Compound	Space group	Method	Volume [Å³/atom]
MoZrN2	P-3m1, #164	LDA	10.6